DFT results

When Cs2CaBr2I2 (space group I4/mmm, No. 139) is calculated with r2SCAN, the density is 3.799 g/cm³, the mean distance to the nearest neighbour is 3.228 Å, the lattice constant a is 5.713 Å, the lattice constant c is 19.27 Å and the mean distance from Br to its 2 nearest neighbours is 2.857 Å.
We ran r2SCAN on MgScIrGe (space group F-43m, No. 216) and found that its density is 8.692 g/cm³, its mean distance to the nearest neighbour is 2.747 Å, its lattice constant a is 6.344 Å and its mean distance from the Ge site to its 8 nearest neighbours is 2.747 Å.
We ran PBEsol on TeSe2 (space group Fdd2, No. 43) and found that its density is 5.907 g/cm³, its mean distance to the nearest neighbour is 2.629 Å, its lattice constant a is 11.02 Å, its lattice constant b is 14.03 Å, its lattice constant c is 4.155 Å and its mean distance from the Se site to its 2 nearest neighbours is 2.713 Å.
When CuAl2 (space group P21/m, No. 11) is calculated with r2SCAN, the density is 4.585 g/cm³, the mean distance to the nearest neighbour is 2.583 Å, the lattice constant a is 4.587 Å, the lattice constant b is 2.815 Å, the lattice constant c is 6.593 Å and the β of the conventional cell is 90.93 °. In the lab, CuAl2 (I4/mcm) shows a density of 4.35 g/cm³.